{"compound": "Hf₂ZrGa₃", "space_group": "Cmmm, No. 65", "system": "+2.25% (001) biaxial strain, out-of-plane dimension fixed", "method": "MACE-MPA-0 (machine-learned potential)", "lowest optical phonon at the zone centre (negative if imaginary) [cm⁻¹]": 74.67}